Simulation summary

Crystal  Space group  System  Method  Remark  Result
Ga3Al2P2Sb3  R3m  neutral Ga-on-Al antisite (next to 3 P and 1 Sb), 30-atom cell  r2SCAN meta-GGA  -  mean outward NN displacement Δr around the defect 0.006 angstrom; largest displacement of a host atom 0.017 angstrom
Y2NiZn  -  (110) film, about 10 Å thick, with Cu for the outermost Y  HSE12  -  near-Fermi-level density of states (DOS, window half-width ≈ 0.2 eV) 0.317 states/eV per atom
MgSnPAs  Cc  (010) surface, 12.7 Å film  DFT (PBEsol)  -  E_surf 0.67 J m⁻²
ZrTa2AlC2  P63/mmc  neutral H interstitial, 48-atom cell, from the pure elements  HSE06 hybrid DFT  doubtful: it includes the strain energy of another functional's geometry  defect formation energy 0.25 eV